According to GGA-PBE, lithium tantalum niobium selenide (Li2TaNbSe6) (P4/m, #83) (under 6 GPa) has a volume of 21.5 A^3/atom.
According to PET-OMat-S (machine-learned potential), antiperovskite Co3SnC ((001)-plane biaxial strain: -1.2%) has a volume of 11.2 A^3/atom.
According to GGA-PBEsol, PZT 50/50 (Fm-3m, #225) (fixed Ba2ZrTiO6 cell) has a calculated smallest direct gap of 2.383 eV.
According to PET-MAD-S 1.6 (machine-learned potential), Cd4Be3SeTe6 (R3m, #160) has a bulk modulus of 45 GPa.
At the GGA-PBE level, sodium silver bismuth sulfide (Na2AgBi3S6) (C2/m, #12) ((001)-plane biaxial strain: +1%) shows a volume of 24.0 A^3/atom.
According to r²SCAN, the Ru-Rh compound Ru11Rh (Amm2, #38) ((010)-plane biaxial strain: +2.4%) has a density of electronic states g(E) within roughly 0.4 eV on either side of the Fermi level of 0.864 states/eV per atom and a mean biaxial stress (tension positive) of 15.27 GPa.
At the PBE+U level, barium strontium cobalt oxide (BaSr2Co3O6) (P6322, #182) shows a unit cell dimension a of 6.538 Å and a c-axis length of 11.53 Å.
According to r²SCAN, Ge5Si7 (P3m1) has a Hill shear modulus of 63.82 GPa, a modulus of elasticity (Hill average) of 153.7 GPa, a c11 of 182.9 GPa, a c12 of 47.07 GPa and a c13 of 27.29 GPa.